HISS predicts that Rh incorporated on the Zn sublattice in ZnO (spin state with total moment 1 μB for defect charge +2 and 2 μB for defect charge +1) (remark: such values missed their lab check) has a vertical luminescence energy for conduction-band electron capture, initial defect charge +2 of 1.33 eV and a vertical optical transition energy for hole ionization at q = +2 of 2.13 eV.

DD-r2SCAN gives Ca incorporated on the Zr sublattice in baddeleyite (ZrO2) (spin state with total moment 0 μB for defect charge 0 and 1 μB for defect charge -1) (remark: one charge is never the lowest (negative U); such values missed their lab check) a vertical luminescence energy for conduction-band electron capture, initial defect charge 0 of 0.14 eV.

DD-r2SCAN predicts that F incorporated on the C sublattice in 4H-SiC [P6_3mc] (quasi-cubic C site, spin moment 1 μB in charge state +2 and 0 μB in charge state +1) (remark: one charge is never the lowest (negative U); such values missed their lab check) has a vertical luminescence energy for conduction-band electron capture, initial defect charge +2 of 1.60 eV, an E_opt (vertical), electron photoionization to the conduction band from charge +1 of 3.38 eV, an E_em for hole capture at q = +1 (vertical, if radiative) of 0.12 eV and a vertical optical transition energy for hole ionization at q = +2 of 1.90 eV.

HISS gives Cr incorporated on the Si sublattice in alpha-quartz SiO2 (spin state with total moment 2 μB for defect charge 0 and 3 μB for defect charge -1) (remark: such values missed their lab check) a vertical luminescence energy for conduction-band electron capture, initial defect charge 0 of 2.24 eV, an E_opt (vertical), electron photoionization to the conduction band from charge -1 of 5.70 eV, an E_em for hole capture at q = -1 (vertical, if radiative) of 3.27 eV and a vertical optical transition energy for hole ionization at q = 0 of 6.74 eV.

HISS predicts that Cd incorporated on the Ga sublattice in GaN (spin state with total moment 1 μB for defect charge 0 and 0 μB for defect charge -1) (remark: such values missed their lab check) has a vertical luminescence energy for conduction-band electron capture, initial defect charge 0 of 2.66 eV, an E_opt (vertical), electron photoionization to the conduction band from charge -1 of 3.82 eV, an E_em for hole capture at q = -1 (vertical, if radiative) of 0.24 eV and a vertical optical transition energy for hole ionization at q = 0 of 1.40 eV.

HISS gives N incorporated on the O sublattice next to H at an interstitial site in m-HfO2 (3-fold Hf-coordinated O site, mean distance 2.08 Å, total magnetic moment 1 μB for q = +3 and 0 μB for q = +2, metastable configuration for q = +2) (remark: one charge is never the lowest (negative U); it has rearranged away from the named sites; the pair isn't bound at some charges; such values missed their lab check) a vertical luminescence energy for conduction-band electron capture, initial defect charge +3 of 2.62 eV and an E_opt (vertical), electron photoionization to the conduction band from charge +2 of 5.76 eV.

DD-r2SCAN predicts that P incorporated on the Si sublattice next to H at an interstitial site in β-Si3N4 (spin state with total moment 1 μB for defect charge -1 and 0 μB for defect charge -2) (remark: it has rearranged away from the named sites; one charge is never the lowest (negative U); such values missed their lab check) has a vertical luminescence energy for conduction-band electron capture, initial defect charge -1 of 0.93 eV, an E_opt (vertical), electron photoionization to the conduction band from charge -2 of 3.53 eV, an E_em for hole capture at q = -2 (vertical, if radiative) of 3.42 eV and a vertical optical transition energy for hole ionization at q = -1 of 6.02 eV.

DD-r2SCAN gives Ag incorporated on the Ga sublattice in β-Ga2O3 [C2/m] (Ga sublattice position coordinated by 6 O atoms, mean separation 2.00 Å, total spin magnetization 1 μB (charge state -1), 0 μB (charge state -2)) (remark: such values missed their lab check) a vertical luminescence energy for conduction-band electron capture, initial defect charge -1 of 0.09 eV and an E_opt (vertical), electron photoionization to the conduction band from charge -2 of 2.79 eV.